{"compound": "α-cristobalite SiO2(101) with a single-silanol density of 4.9 nm⁻²", "system": "reaction O-H* + InMe2(dmp) → O-InMe(dmp)* + CH4 (first ligand exchange; dmp = 3-dimethylaminopropyl), 1.63 nm² surface cell", "method": "HSE06-D3(BJ)//r2SCAN+rVV10 with a ωB97M-V cluster correction", "remark": "not checked against measurements", "energy change on reactant adsorption (adsorbed minus separated) [eV]": -0.88, "ΔE from infinitely separated reactants to infinitely separated products [eV]": -1.74, "reaction energy ΔE_r before product desorption, referenced to the separated reactants [eV]": -1.44}